La2Sn5Ge in I4mm by r2SCAN meta-GGA → bulk modulus 52 GPa
tetragonal intermetallic CaTaIr in P4/nmm by r2SCAN meta-GGA → bulk modulus 88 GPa
hexagonal scandium manganese gallium germanide (ScMn6Ga2Ge4) in P-6m2 by r2SCAN meta-GGA → bulk modulus 90 GPa
CuRu2(P2O7)2 in P-1 by r2SCAN meta-GGA → bulk modulus 77 GPa
hexagonal yttrium cobalt antimonide (Y6CoSb2) in P-62m by r2SCAN+rVV10 → bulk modulus 64 GPa
cubic intermetallic Gd4PdCd in F-43m by r2SCAN meta-GGA → bulk modulus 55 GPa
TaIrGa in P-6m2 by r2SCAN meta-GGA → bulk modulus 245 GPa
Zr4TiN5 in I4/m by r2SCAN meta-GGA → bulk modulus 263 GPa
ε-Ag3Sn in Pmmn by r2SCAN meta-GGA → bulk modulus 90 GPa
ScHfIr2 in I4/mmm by r2SCAN meta-GGA → bulk modulus 202 GPa
hexagonal intermetallic LaPt4Zn6 in P-6m2 by r2SCAN meta-GGA → bulk modulus 134 GPa
monoclinic intermetallic CaAuInGa in C2/m by r2SCAN meta-GGA → bulk modulus 68 GPa
monoclinic intermetallic LaY2Co2 in C2/c by r2SCAN meta-GGA → bulk modulus 41 GPa
hexagonal scandium manganese germanide (ScMnGe) in P-62m by r2SCAN meta-GGA → bulk modulus 92 GPa
hexagonal Ba3Ni(CN)3 in P6_3/m by r2SCAN meta-GGA → bulk modulus 50 GPa
CoS6F2 in P-1 by r2SCAN+rVV10 → bulk modulus 24 GPa
WNiPt in Imm2 by r2SCAN meta-GGA → bulk modulus 297 GPa
triclinic C13H9N5O2 in P-1 by r2SCAN+rVV10 → bulk modulus 15 GPa
tetragonal neodymium cadmium germanide (Nd2CdGe2) in P4/mbm by r2SCAN meta-GGA → bulk modulus 74 GPa
cubic intermetallic Sc4CoZn in F-43m by r2SCAN meta-GGA → bulk modulus 75 GPa
monoclinic La4Bi2SbTe in P2/m by r2SCAN+rVV10 → bulk modulus 56 GPa
hexagonal lanthanum rhodium aluminum silicide (La3RhAl3Si2) in P-62m by r2SCAN meta-GGA → bulk modulus 81 GPa
orthorhombic intermetallic HfTaCr in Imma by r2SCAN meta-GGA → bulk modulus 128 GPa
FeVAsO6 in P42nm by r2SCAN+U → bulk modulus 239 GPa
monoclinic titanium niobium carbide (TiNb2C2) in C2/c by r2SCAN meta-GGA → bulk modulus 211 GPa
tetragonal scandium zirconium indium nitride (ScZr2InN) in P4/mmm by r2SCAN meta-GGA → bulk modulus 136 GPa
tetragonal CaZnSi2N4 in I-4 by r2SCAN meta-GGA → bulk modulus 168 GPa
Y2NiGe6 in Amm2 by r2SCAN meta-GGA → bulk modulus 90 GPa
CoGaSn in F-43m by r2SCAN meta-GGA → bulk modulus 121 GPa
tetragonal intermetallic Sr2MgIn3Sn4 in P-4m2 by r2SCAN meta-GGA → bulk modulus 42 GPa
C22H24N2NiO8 in P-1 by r2SCAN+rVV10 → bulk modulus 27 GPa
tetragonal intermetallic SrCaLa2Co in P4/mmm by r2SCAN meta-GGA → bulk modulus 30 GPa